Simulation summary

rock-salt lead monoselenide, Si_Se center; HSE06 (remark: this charge state isn't settled); r_min(Si–Se), charge state q = +4: 2.39 Å; off-center distance of the Si dopant, charge state +4: 2.56 Å; r_min(Si–Pb), charge state q = -2: 2.84 Å; off-center distance of the Si dopant, charge state -2: 0.01 Å